## HfPdCu4 in F-43m, cubic
HSE06 results
bulk modulus B: 155 GPa

## AgCoP in P4/nmm, tetragonal
PET-OMat-S (machine-learned potential) results
formation energy from the elements: -0.22 eV per atom

## TaVB4 in Immm, orthorhombic
PET-OMat-S (machine-learned potential) results
formation energy from the elements: -0.68 eV per atom

## Ta2Nb2Pt in Cm, monoclinic, ε_[010] = +2.4%, uniaxial
r²SCAN results
lowest optical phonon frequency at Γ (imaginary shown as negative): 95.37 cm⁻¹